{"formula": "the reaction Mo(CH2CHCH2)Cp(CO)2* + H* → MoCp(CO)2* + CH3CHCH2* on Mo(111)", "xc": "harmonic transition-state theory on optB88-vdW//rev-vdW-DF2", "remark": "the same calculation in rev-vdW-DF2 missed its lab check on barriers; the saddle is only one stage's, and another may be higher; the barrier may be far too high, as the path may not begin at the reactant's lowest pose; DFT didn't follow the whole path", "log10 of the forward rate constant in site⁻¹ s⁻¹ at 200 °C and unit coverages": -0.8, "log10 of the forward rate constant in site⁻¹ s⁻¹ at 300 °C and unit coverages": 1.7, "log10 of the forward rate constant in site⁻¹ s⁻¹ at 400 °C and unit coverages": 3.5, "log₁₀(k_−1/s⁻¹), reverse step, per site with θ = 1 for each reacting adsorbate, T = 300 °C": -0.7}
{"formula": "reaction Hf(N(CH3)2)2(NH2)(Cp)* → Hf(N(CH3)2)(NH2)(Cp)* + N(CH3)2* on Hf/N-terminated HfN(100)", "xc": "harmonic transition-state theory on r2SCAN+rVV10//rev-vdW-DF2", "remark": "the same calculation in rev-vdW-DF2 missed its lab check on barriers", "log10(k_1/s⁻¹), forward step, T = 200 °C": 7.5, "log10(k_1/s⁻¹), forward step, T = 300 °C": 8.5, "log10(k_1/s⁻¹), forward step, T = 400 °C": 9.3, "log₁₀(k_−1/s⁻¹), reverse step, per site with θ = 1 for each reacting adsorbate, T = 300 °C": 3.7}
{"formula": "reaction Ru(Me-amd)2(CO)2* → Ru(CH3NC(CH3)NCH2)(Me-amd)(CO)2* + H* on Ru(0001) precovered with 5.0 H per nm²", "case": "1.59 nm² cell, Me-amd: N,N'-dimethylacetamidinate", "xc": "harmonic transition-state theory on RPBE//rev-vdW-DF2", "remark": "the search may have missed a lower arrangement of the layer; may be too fast, as any rise to the separated fragments isn't counted", "log10(k_1/s⁻¹), forward step, T = 200 °C": 9.2, "log10(k_1/s⁻¹), forward step, T = 300 °C": 9.9, "log10(k_1/s⁻¹), forward step, T = 400 °C": 10.4, "decadic logarithm of the reactive sticking coefficient at 300 °C in the absence of blocking by the layer": -10.7}
{"formula": "cyclo[CH(O)CHCHCHCHCH]* → C₆H₆* + O* on Rh(100)", "xc": "harmonic transition-state theory on r2SCAN+rVV10//rev-vdW-DF2", "remark": "the same calculation in rev-vdW-DF2 missed its lab check on barriers", "log10(k_1/s⁻¹), forward step, T = 200 °C": 8.6, "log10(k_1/s⁻¹), forward step, T = 300 °C": 9.4, "log10(k_1/s⁻¹), forward step, T = 400 °C": 10.0, "log₁₀(k_−1/s⁻¹), reverse step, per site with θ = 1 for each reacting adsorbate, T = 300 °C": -2.6}
{"formula": "*CH₃C(O)₂CHC(CH)O + *O → *CH₃C(O)₂CHC(C)O + *OH on Ir(100)", "xc": "harmonic transition-state theory on optB88-vdW//rev-vdW-DF2", "remark": "the same calculation in rev-vdW-DF2 missed its lab check on barriers", "log10 of the forward rate constant in site⁻¹ s⁻¹ at 200 °C and unit coverages": 2.9, "log10 of the forward rate constant in site⁻¹ s⁻¹ at 300 °C and unit coverages": 4.6, "log10 of the forward rate constant in site⁻¹ s⁻¹ at 400 °C and unit coverages": 5.9, "log₁₀(k_−1/s⁻¹), reverse step, per site with θ = 1 for each reacting adsorbate, T = 300 °C": 4.1}
{"formula": "surface reaction Al(acac)(CH₃)₂(ads) → Al(CH₃)₂(ads) + acac(ads) on RuAl(110) with Al/Ru termination", "case": "acac: acetylacetonate", "xc": "harmonic transition-state theory on RPBE//rev-vdW-DF2", "log10(k_1/s⁻¹), forward step, T = 200 °C": 1.4, "log10(k_1/s⁻¹), forward step, T = 300 °C": 3.5, "log10(k_1/s⁻¹), forward step, T = 400 °C": 5.0, "log₁₀(k_−1/s⁻¹), reverse step, per site with θ = 1 for each reacting adsorbate, T = 300 °C": 6.1, "log10 of the reactive sticking coefficient at 300 °C": -17.6}
{"formula": "reaction Zr(MeCp)* → Zr(cyclo[C(CH2)CHCHCHCH])* + H* on Al-terminated D023-ZrAl3(110)", "xc": "harmonic transition-state theory on r2SCAN+rVV10//rev-vdW-DF2", "remark": "the same calculation in rev-vdW-DF2 missed its lab check on barriers; the barrier may be too low, as DFT didn't follow the whole path", "log10(k_1/s⁻¹), forward step, T = 200 °C": 3.0, "log10(k_1/s⁻¹), forward step, T = 300 °C": 4.6, "log10(k_1/s⁻¹), forward step, T = 400 °C": 5.7, "log₁₀(k_−1/s⁻¹), reverse step, per site with θ = 1 for each reacting adsorbate, T = 300 °C": 6.5}
{"formula": "the reaction SiCl3CH3* → CH3* + SiCl3* on Ni/Si-terminated NiSi(010) (axes b < a < c)", "xc": "harmonic transition-state theory on RPBE//rev-vdW-DF2", "remark": "a lower path, on which other bonds change too, may exist; only an estimate, as no saddle converged; the reactant is unbound in this method, so this means little", "log10(k_1/s⁻¹), forward step, T = 200 °C": -9.6, "log10(k_1/s⁻¹), forward step, T = 300 °C": -5.8, "log10(k_1/s⁻¹), forward step, T = 400 °C": -3.1}
{"formula": "the reaction Al(CH2CHCH2)(C2H5)2* → Al(CH2CHCH2)(C2H5)* + C2H5* on Al-terminated Ni2Al3(10-11)", "xc": "harmonic transition-state theory on r2SCAN+rVV10//rev-vdW-DF2", "remark": "the same calculation in rev-vdW-DF2 missed its lab check on barriers; the barrier may be too low, as DFT didn't follow the whole path", "log10(k_1/s⁻¹), forward step, T = 200 °C": 9.6, "log10(k_1/s⁻¹), forward step, T = 300 °C": 10.1, "log10(k_1/s⁻¹), forward step, T = 400 °C": 10.4, "log₁₀(k_−1/s⁻¹), reverse step, per site with θ = 1 for each reacting adsorbate, T = 300 °C": 4.6, "log10 of the reactive sticking coefficient at 300 °C": 0.0}
{"formula": "reaction Ti(N(CH3)2)3(Cp)* → Ti(cyclo[CCHCHCHCH])(N(CH3)2)3* + H* on Si-terminated C54-TiSi2(111) precovered with 4.4 I per nm²", "case": "1.82 nm² cell", "xc": "harmonic transition-state theory on RPBE//rev-vdW-DF2", "remark": "the layer rearranges into a higher form than its reference, and a lower one may exist; may be too fast, as any rise to the separated fragments isn't counted; the reactant is unbound in this method, so this means little", "log10(k_1/s⁻¹), forward step, T = 200 °C": -19.2, "log10(k_1/s⁻¹), forward step, T = 300 °C": -14.1, "log10(k_1/s⁻¹), forward step, T = 400 °C": -10.4}
{"formula": "splitting of chemisorbed CH₃NC(CH₃)NCH₂ into adsorbed CH₃NC(CH₃)NCH and a hydrogen adatom on Al-terminated NiAl(100)", "xc": "harmonic transition-state theory on rev-vdW-DF2", "remark": "this method missed its lab check on barriers", "log10(k_1/s⁻¹), forward step, T = 200 °C": 3.2, "log10(k_1/s⁻¹), forward step, T = 300 °C": 4.8, "log10(k_1/s⁻¹), forward step, T = 400 °C": 6.0, "log₁₀(k_−1/s⁻¹), reverse step, per site with θ = 1 for each reacting adsorbate, T = 300 °C": 6.7, "log10 of the reactive sticking coefficient at 300 °C": 0.0}
{"formula": "surface step MoO₂Cl₂* + SiI₃* → MoO₂Cl* + SiClI₃* at MoSi₂(110) in its tetragonal phase with mixed Mo/Si termination", "xc": "harmonic transition-state theory on r2SCAN+rVV10//rev-vdW-DF2", "remark": "the same calculation in rev-vdW-DF2 missed its lab check on barriers", "log10 of the forward rate constant in site⁻¹ s⁻¹ at 200 °C and unit coverages": 0.4, "log10 of the forward rate constant in site⁻¹ s⁻¹ at 300 °C and unit coverages": 2.6, "log10 of the forward rate constant in site⁻¹ s⁻¹ at 400 °C and unit coverages": 4.1, "log₁₀(k_−1/s⁻¹), reverse step, per site with θ = 1 for each reacting adsorbate, T = 300 °C": 7.8}
{"formula": "reaction Al(hfac)(CH3)* → Al(CH3)* + hfac* on Al/Cu-terminated η2-CuAl(001) (axes b < c < a)", "case": "hfac: hexafluoroacetylacetonate", "xc": "harmonic transition-state theory on r2SCAN+rVV10//rev-vdW-DF2", "remark": "the same calculation in rev-vdW-DF2 missed its lab check on barriers; a lower path, on which other bonds change too, may exist", "log10(k_1/s⁻¹), forward step, T = 200 °C": -9.2, "log10(k_1/s⁻¹), forward step, T = 300 °C": -5.2, "log10(k_1/s⁻¹), forward step, T = 400 °C": -2.4, "log₁₀(k_−1/s⁻¹), reverse step, per site with θ = 1 for each reacting adsorbate, T = 300 °C": 7.2}
{"formula": "the reaction RhCl(CO)2* + Si* → Rh(CO)2* + SiCl* on Si-terminated MnP-type RhSi(011) (axes b < a < c) precovered with 12.6 Si per nm²", "case": "1.58 nm² cell", "xc": "harmonic transition-state theory on optB88-vdW//rev-vdW-DF2", "remark": "the same calculation in rev-vdW-DF2 missed its lab check on clean surfaces' barriers; the surface itself rearranges; an adsorbed state may be short-lived; it may split as it lands; the search may have missed a lower arrangement of the layer; may be too fast, as any rise to the separated fragments isn't counted", "log10 of the forward rate constant in site⁻¹ s⁻¹ at 200 °C and unit coverages": 8.3, "log10 of the forward rate constant in site⁻¹ s⁻¹ at 300 °C and unit coverages": 9.1, "log10 of the forward rate constant in site⁻¹ s⁻¹ at 400 °C and unit coverages": 9.7}
{"formula": "reaction Mo(N(CH3)2)4(NH2)* + H* → Mo(N(CH3)2)3(NH2)* + HN(CH3)2* on Mo/N-terminated β-Mo2N(001)", "xc": "harmonic transition-state theory on rev-vdW-DF2", "remark": "this method missed its lab check on barriers", "log10 of the forward rate constant in site⁻¹ s⁻¹ at 200 °C and unit coverages": 1.2, "log10 of the forward rate constant in site⁻¹ s⁻¹ at 300 °C and unit coverages": 3.3, "log10 of the forward rate constant in site⁻¹ s⁻¹ at 400 °C and unit coverages": 4.8, "log₁₀(k_−1/s⁻¹), reverse step, per site with θ = 1 for each reacting adsorbate, T = 300 °C": -4.6}
{"formula": "surface step Al(C₂H₅)I₂* → AlI₂* + C₂H₅* on aluminum/copper-terminated θ-CuAl₂(101)", "xc": "harmonic transition-state theory on optB88-vdW//rev-vdW-DF2", "remark": "the same calculation in rev-vdW-DF2 missed its lab check on barriers", "log10(k_1/s⁻¹), forward step, T = 200 °C": 5.2, "log10(k_1/s⁻¹), forward step, T = 300 °C": 6.3, "log10(k_1/s⁻¹), forward step, T = 400 °C": 7.1, "log₁₀(k_−1/s⁻¹), reverse step, per site with θ = 1 for each reacting adsorbate, T = 300 °C": 9.1, "log10 of the reactive sticking coefficient at 300 °C": 0.0}